First-principles data

[r2SCAN+rVV10] polar orthorhombic (Pca21) Hf₀.₅Zr₀.₅O₂ with Ce on 12.5% of the cation sites, (001) film under 0% biaxial strain, one quasirandom Hf₁₄Zr₁₄Ce₄O₆₄ supercell, lowest of the unconstrained polarization-reversal paths found, 32 f.u. reversed: volume per cation at the transition state = 34.47 Å3, calculated band-gap energy (at the transition state) = 2.5 eV
[RPBE on r2SCAN geometries] HfC (space group Fm-3m), Pt on C's site, rich limits set by the pure elements or spontaneous vacancies, ignoring other compounds (remark: not checked against measurements): Pt impurity formation energy in the Hf-rich limit, referenced to bulk Pt = 2.64 eV, Pt impurity formation energy in the C-rich limit, referenced to bulk Pt = 3.76 eV
[rev-vdW-DF2] bare tetragonal SrTiO3(001), SrO-ended, ordered monolayer of the thiol C4H10S (R-SH → RS* + H*, R = butyl, H* on a surface anion), 4.95 molecules per nm², 3 per cell (remark: this kind of calculation missed its lab check; such changes were mostly too negative; protons moved, so the layer isn't quite the equation's product): work function shift ΔΦ on coating (vacuum-level step, excluding band bending) = 1.92 eV
[ωB97M-V/SMD//B3LYP-D4] aqueous-phase reaction of HF plus H₃PO₄ with the low-k SiCOH model cluster Si(OSiH₃)(CH₃)₂–OSiH₃ that breaks the Si–O bond, associative mechanism, 3 additional explicit waters, preformed etchant complex at 1 mol/L (remark: this method missed its lab check): largest free energy barrier at 25 °C measured from the reactants or any preceding minimum = 83.8 kJ mol⁻¹, log10 k (Eyring, per bond, k in s⁻¹, 25 °C, 1 M preassociated etchant) = -1.9
[r2SCAN ΔSCF on r2SCAN+rVV10 geometries] fully NH-covered TiN(111), with NH on the N sites that continue the bulk lattice, C atom (bonded to 3 F and C; C-F 1.35 to 1.36 Å, C-C 1.49 Å) of intact adsorbed hexafluoroacetylacetone (enol), at a coverage of 1.08/nm² (remark: its lab check passed, but had no case like this; an idealized termination; a bond of the surface opens): C 1s core-level binding energy relative to EF (calibrated against one experimental peak) = 292.11 eV
[r2SCAN meta-GGA] amorphous In-Ga oxide (In:Ga = 2:1), Ga atom (bonded to 4 O at 1.82 to 1.93 Å), defect-free, quenched sample 4 (remark: such values missed their lab check; a learned potential made the glass): ⁷¹Ga quadrupole coupling constant (C_Q) = -17.9 MHz, asymmetry parameter of the nuclear quadrupole interaction = 0.41
[rev-vdW-DF2] atomic I on Si-terminated IrSi(011) (b < a < c setting) with 8.9 Cl per nm² preadsorbed, cell cross-section 1.57 nm^2 (remark: this method missed its lab check on clean surfaces): adsorption energy ΔE_ads (exothermic negative) = -2.07 eV, E_ads − E_ads(clean surface), positive if weaker = 0.49 eV
[ωB97M-V/SMD//B3LYP-D4] the aqueous cleavage of the Hf-N bond of Hf(OH)3-NHHf(OH)3 (a cluster model of the oxidised surface of a nitride of Hf) by F⁻, 3 further explicit waters, etchant at 1 mol/L, a path on which the metal first binds the new group (remark: this method missed its lab check; includes the metal's uptake of water; the metal may hold too few waters; forms with a further bridge, which can be much lower, were left out): free energy of the second transition state (Hf–N bond breaking) relative to the isolated reactants at 25 °C = -136.1 kJ mol⁻¹